Simulation summary

[PBEsol] Cu4TiTeS3 (space group Cm): transverse speed of sound in a polycrystal = 2.650 km/s, elastic Debye temperature = 335.9 K